We ran PBE+U on Na3AgCr2O6 (space group P6322) and found that its formation energy is -1.52 eV per atom.

When ordered TiSi<sub>0.75</sub>Ge<sub>0.25</sub> (space group Fmmm) is calculated with PET-MAD-S 1.6 (machine-learned potential), the formation energy is -0.52 eV per atom.

When a 2D sheet of Bi2 Sr1 Te4 is calculated with PBEsol, the formation energy is -0.58 eV per atom.

We ran LDA on Ta2Nb3N5 (space group C2/m) (remark: doubtful: it includes the strain energy of another functional's geometry) and found that its formation energy is -1.36 eV per atom.

When Ag5 Cu1 Ga1 Sn1 (space group Pmm2) is calculated with PBE, the formation energy is 0.01 eV per atom.

We ran PBEsol on SrSnZr2O6 (space group Pmm2) and found that its formation energy is -2.96 eV per atom.

When ordered PdGe<sub>0.5</sub>Si<sub>0.5</sub> (space group P2<sub>1</sub>) is calculated with PBE, the formation energy is -0.34 eV per atom.

When Ga1 Ge1 In1 Se4 (space group I-4m2) is calculated with PBE (remark: doubtful: it includes the strain energy of another functional's geometry), the formation energy is -0.25 eV per atom.

We ran PBE+D3(BJ) on AgAlO<sub>2</sub> (silver aluminate) (space group P4/mmm) and found that its formation energy is -1.35 eV per atom.

We ran PET-OMAD-S (machine-learned potential) on In2GaSb3 (space group I-4m2) and found that its formation energy is -0.08 eV per atom.

We ran PBEsol on Ga2 In1 O6 Y1 (space group R3) (remark: doubtful: it includes the strain energy of another functional's geometry) and found that its formation energy is -2.21 eV per atom.

We ran LAK on Ge1 Ni5 Pd1 Si5 (space group Pmm2) (remark: doubtful: it includes the strain energy of another functional's geometry) and found that its formation energy is -0.21 eV per atom.